DFT results

Formula & Functional & Remark & Result \\
\hline
reaction ZrBr4* + H* → ZrBr3* + HBr* on Al-terminated D023-ZrAl3(110) & harmonic transition-state theory on optB88-vdW//rev-vdW-DF2 & the same calculation in rev-vdW-DF2 missed its lab check on barriers; the path's real top is probably higher; only an estimate, as no saddle converged & log10 of the forward rate constant in site⁻¹ s⁻¹ at 200 °C and unit coverages -10.0; log10 of the forward rate constant in site⁻¹ s⁻¹ at 300 °C and unit coverages -5.6; log10 of the forward rate constant in site⁻¹ s⁻¹ at 400 °C and unit coverages -2.5; common logarithm of the rate constant of the back reaction in s⁻¹ per site, at 300 °C and unit coverages 12.6 \\
reaction Hf(MeCp)N* → Hf(MeCp)* + N* on Hf/N-terminated HfN(100) & harmonic transition-state theory on RPBE//rev-vdW-DF2 & the saddle has no imaginary mode on a rigid slab & log10(kf/s⁻¹) at 200 °C -13.0; log10(kf/s⁻¹) at 300 °C -8.6; log10(kf/s⁻¹) at 400 °C -5.4; common logarithm of the rate constant of the back reaction in s⁻¹ per site, at 300 °C and unit coverages 9.4 \\
loss of one H atom from adsorbed SiH2CH3 to the Pt(111) surface, leaving SiHCH3* and H* & harmonic transition-state theory on RPBE//rev-vdW-DF2 & no saddle was found on the path; a reactant or product has no intact minimum; further bonds break past the saddle & log10(kf/s⁻¹) at 200 °C 13.0; log10(kf/s⁻¹) at 300 °C 13.1; log10(kf/s⁻¹) at 400 °C 13.1 \\
breakup of surface-bound SiBr2N(CH3)2 into surface-bound SiBrN(CH3)2 and Br fragments on (021)-oriented, Si-terminated C49 TiSi2 (crystal axes chosen so that a < c < b) & harmonic transition-state theory on RPBE//rev-vdW-DF2 & - & log10(kf/s⁻¹) at 200 °C 10.9; log10(kf/s⁻¹) at 300 °C 11.1; log10(kf/s⁻¹) at 400 °C 11.3; common logarithm of the rate constant of the back reaction in s⁻¹ per site, at 300 °C and unit coverages 5.1 \\